Calculations on hydroxylated α-Al2O3(0001) (15.3 bridging OH per nm²) with adsorbed SiF2 (0.73 intact molecules per nm²) with r²SCAN+rVV10 yield a shortest adsorbate–surface Si–O distance of 1.85 Å, a d_min(H···F) for O-H···F hydrogen bonds donated by the surface of 2.12 Å and a maximum adsorption-induced Si–F bond length change of 0.050 Å.